DFT results

Crystal, System, Method, Remark, "log₁₀ of the rate of crossing the barrier from the gas, per free site, in s⁻¹, at p = 1 Torr and T = 100 °C", "log₁₀ of the rate of crossing the barrier from the gas, per free site, in s⁻¹, at p = 1 Torr and T = 200 °C", "log₁₀ of the rate of crossing the barrier from the gas, per free site, in s⁻¹, at p = 1 Torr and T = 300 °C", "log₁₀ of the rate of crossing the barrier from the gas, per free site, in s⁻¹, at p = 1 Torr and T = 400 °C"
"hydroxylated (101) surface of α-cristobalite SiO2, 4.9 OH nm⁻², all single silanols", "reaction O-WCl4* + H2 → O-WHCl3* + HCl (co-reactant's ligand exchange; following O-H* + WCl5 → O-WCl4* + HCl; the grafted W is bonded to one O and one OH of the surface), 1.63 nm² supercell", transition-state theory on HSE06-D3(BJ)//r²SCAN+rVV10 with a ωB97M-V cluster correction, r2SCAN+rVV10 missed its lab check on barriers, -9.8, -6.7, -4.8, -3.4